First-principles data

Formula, Case, Functional, Remark, Total energy referenced to the bulk P42/mnm rutile phase and isolated HF molecules (T = 0 K) [meV per cation], Energy of the parent bulk crystal relative to bulk rutile (P42/mnm) [meV per cation]
"freestanding (100) film of orthorhombic TiO2 (brookite, space group Pbca) with a thickness of 6 cation layers", "indexed on a 9.2 × 5.4 × 5.1 Å cell, with 1 HF taken up on each face per 28 Å² cell", HSE06 on r²SCAN+rVV10 geometries, not checked against measurements; these methods wrongly put other TiO2 phases below rutile, -5.8, -41.7